Simulation summary

α-cristobalite SiO$_2$(101) surface with 4.9 single silanol groups per nm², band of the Si-O stretch of O bonded to Hf and Si (mixed with the Hf-O stretch of O bonded to Hf and Si; one mode per cell) at the reacting site before the step O-HfCl3* + H2Se → O-HfCl2(SeH)* + HCl (earlier: HfCl4 binds at O-H and loses Cl as HCl), cell area 1.6 nm² | DFT (PBEsol) (remark: such values missed their lab check in r2SCAN+rVV10) | harmonic wavenumber 1008 cm-1
HfO2 (space group Pca21), Ti on Hf's site next to interstitial H, charge -2, C1 symmetry, local vibrational mode: the 2nd highest of 3 | HSE06 at r2SCAN's lattice | harmonic wavenumber 1405 cm-1
zincblende Si$_{0.5}$Ge$_{0.5}$ (space group F-43m), O interstitial defect adjacent to an O interstitial defect, an ordered alloy, charge 0, Cs symmetry, local vibrational mode: the 2nd highest of 7, mainly a stretch of Si-O | PBEsol at r2SCAN's lattice | harmonic wavenumber (64-site cell, one k-point) 884 cm-1
a-InGaZnO$_4$ (6.9 OH/nm²), band of the rock of CH3 bonded to C (mixed with the rock of CH2 bonded to C and O; the highest in wavenumber of 3 such; 3 modes per cell) at the reacting site after the step O-H* + Si(OEt)4 → O-Si(OEt)3* + EtOH, cell area 1.2 nm² | rev-vdW-DF2 (remark: such values missed their lab check in r2SCAN+rVV10; one small patch, and a learned potential made the glass; the product may have lower forms) | harmonic wavenumber (intensity-weighted mean) 1146 cm-1
otherwise H-saturated Si(110) surface, band of the Si-H stretch of SiH bonded to three Si (one mode per cell) beside the reacting site before the step Si2H6(g) → SiH3* + SiH3* (at two bonded surface atoms (bare Si and bare Ge)), cell area 1.3 nm² | DFT (PBEsol) | harmonic wavenumber 2080 cm-1
bare Ru(0001) surface, gain peak (mostly the symmetric C-H stretch of CH3 bonded to Si) in the infrared difference spectrum (after less before, reacting groups only, field normal to the surface, 20 cm-1 line width) of the step SiHMe3 → SiMe3* + H*, cell area 1.0 nm² | r2SCAN+rVV10 (remark: such values missed their lab check in r2SCAN+rVV10; the product may have lower forms) | harmonic wavenumber 2995 cm-1
alpha-SnO, H interstitial defect, charge +1, C1 but nearly Cs symmetry, local vibrational mode: the highest of 3, mainly a stretch of O-H | r2SCAN meta-GGA (remark: the structure may be metastable in r2SCAN) | harmonic wavenumber 3273 cm-1 | harmonic wavenumber (D in place of the defect's H) 2384 cm-1 | harmonic wavenumber (¹⁸O in place of ¹⁶O at an O 0.99 Å from the defect's H) 3262 cm-1
ordered Hf$_{0.5}$Zr$_{0.5}$O$_2$ (space group Pc), H interstitial defect adjacent to Ti on the Hf site, polar orthorhombic phase, Hf and Zr in alternate (001) planes, charge 0, C1 symmetry, local vibrational mode: the 3rd highest of 3, a bend or wag of H across its bond to O | RPBE at r2SCAN's lattice (remark: may lie within the host's longitudinal optical band) | harmonic wavenumber 787 cm-1